According to HSE06, BiMg2InO6 (No. 146) has a ΔEf of -1.80 eV/atom.
According to a learned potential, on a structure that the potential relaxed and DFT didn't, Y2TiIr3Al8 (Cmcm) has an equilibrium volume V0 from ML force field relaxation only (no DFT relaxation) of 16.68 Å^3/atom, a MLFF formation energy E_form of the MLFF-optimised structure without DFT re-optimisation of -0.840 eV/atom and a ML-potential decomposition energy (negative if stable, structure relaxed by the potential and not by DFT) of 45 meV atom⁻¹.